DFT results

Crystal & Symmetry & Theory & Remark & Excess enthalpy over a mechanical mixture of C2/m IrCuO$_3$ and C2/m IrCuS$_3$ [meV atom⁻¹] \\
\hline
Cu2 Ir2 O1 S5 & No. 1 & PBEsol & doubtful: the cell and its end members may not have kept one structure & 50.44 \\